Calculated properties

Calculations on Zr3InN2 (P63/mmc) (at 16 GPa) with PET-OMAD-S (machine-learned potential) yield a mean atomic volume of 14.0 Å3/atom.

Calculations on rhombohedral SrHfS3 (R-3) with TASK yield a me* of 1.12 m_e.

Calculations on monoclinic La4GeAsSe2 (P2/m) with vdW-DF-cx yield a near-Fermi-level density of states (DOS, window half-width ≈ 0.4 eV) of 0.330 states/eV per atom.

With PBEsol, we obtain for La2NiSb (Pnma) a mean atomic volume of 26.5 Å3/atom.

With PBEsol, we obtain for monoclinic Mg2V2O7 (C2/m) (remark: doubtful) a minimum optical phonon frequency ω_min at the Γ point (imaginary modes negative) of 82.62 cm^-1.

Calculations on rhombohedral BaNiTe2O8 (R-3) (120-degree spiral spin configuration) with PBEsol0 yield a maximum site-projected spin moment of 1.682 μB and an energy relative to the FM-initialized state of 0.494 meV per Ni atom.

Calculations on MgTi3Ru4 (R-3m) (-1% biaxial strain in the (0001) plane) with r²SCAN+SOC yield a mean atomic volume of 14.3 Å3/atom.

Calculations on monoclinic Y2Zr2Se7 (C2/m) with SCAN0 yield a theoretical lowest direct bandgap of 2.789 eV.

Calculations on orthorhombic Ag2CdHfSSe3 (Amm2) with r2SCAN yield a mean atomic volume of 27.1 Å3/atom.

Calculations on monoclinic PtPdCo6Si4 (Pm) with r2SCAN yield a theoretical Eg of 0.00 eV.

With PBEsol, we obtain for trigonal CuIF6 (P3m1) a mean atomic volume of 17.8 Å3/atom.

With r2SCAN, we obtain for rhombohedral Li2CaAg2As2 (R-3m) (+0.75% uniaxial deformation along [0001]) a theoretical Eg of 0.00 eV.

With PBEsol, we obtain for Ba3SnTe3S (Cm) a me* of 0.32 m_e.

Calculations on tetragonal Cu2HgTiS4 (I-42m) (+2.25% uniaxial deformation along [100]) with r2SCAN yield a mean atomic volume of 20.3 Å3/atom.

Calculations on monoclinic La2NTeF (C2/m) (with the lattice vectors of La2NSeF) with r2SCAN yield a me* of 1.18 m_e.

With r2SCAN, we obtain for trigonal CuZnO2 (P3m1) (+2% uniaxial deformation along [1-100]) a length of lattice vector a of 3.232 Å, a lattice constant c of 5.225 Å, a density of 5.738 g/cm3, an average distance from each atom to its closest neighbor of 1.944 Å, a shortest Zn nearest-neighbour distance of 1.950 Å and a maximum first-shell bond length around zinc of 2.009 Å.

With PBEsol, we obtain for monoclinic Ca4SbBr5 (C2/m) a bulk elastic modulus of 18 GPa.

Calculations on monoclinic Cs4CdZnSn2 (C2/m) with r2SCAN yield an average distance from the Sn site to its 2 nearest neighbors of 2.677 Å.

Calculations on triclinic C4H6N4O3Se2 (P-1) (at 3 GPa) with r²SCAN+rVV10 yield a me* of 2.00 m_e.

With HSE06, we obtain for tetragonal VP (I41md) a theoretical Eg of 0.00 eV.

With SevenNet-l3i5 (machine-learned potential), we obtain for monoclinic Ni10HgAu (C2/m) (shear strain of +4.5% between the [010] and [100] directions) an E(ε) − E(0) of 6.945 meV/atom and a shear stress of 4.072 GPa.

With PBEsol, we obtain for rhombohedral CaLa2SiO6 (R-3) a bulk elastic modulus of 154 GPa.

With r2SCAN, we obtain for orthorhombic Ru6In5Sn (Cmmm) a formation energy from the elements of -0.02 eV per atom.

Calculations on trigonal HfVSn3S10 (P3m1) with r²SCAN+D3(BJ) yield a maximum site-projected spin moment of 1.439 μB.

Calculations on NbMoSe4 (R3m) (at 2 GPa) with rev-vdW-DF2 yield a mean atomic volume of 20.2 Å3/atom.

Calculations on tetragonal AuGaSe2 (P42/m) with HSE06+BSE yield a lowest direct exciton binding energy of 0.694 eV, an EX (lowest bright state) of 3.250 eV, a reflectivity at 589 nm of 17.80 % and a real part of the complex refractive index at 589 nm of 2.459.

Calculations on monoclinic GeGa2S4 (C2/m) with HSE06 yield a theoretical Eg of 0.59 eV.

With BEEF-vdW, we obtain for monoclinic ordered Sr0.2Ba0.8O (C2/m) (remark: doubtful: it includes the strain energy of another functional's geometry) a formation energy from the elements of -2.69 eV per atom.

Calculations on cubic Rb4MoS4 (P-43m) with AM05 yield a maximum site-projected spin moment of 1.383 μB.

With r²SCAN+rVV10, we obtain for tetragonal V3Cr2 (I4/mmm) (remark: doubtful: it includes the strain energy of another functional's geometry) a formation energy from the elements of 0.03 eV per atom.

Calculations on tetragonal Sr2LaSnO (P4/mmm) with PBEsol+SOC yield a near-Fermi-level density of states (DOS, window half-width ≈ 0.2 eV) of 0.478 states/eV per atom.

With MACE-MPA-0+D3(BJ) (machine-learned potential), we obtain for monoclinic Ca2CrTaO6 (C2/m) a mean atomic volume of 11.8 Å3/atom.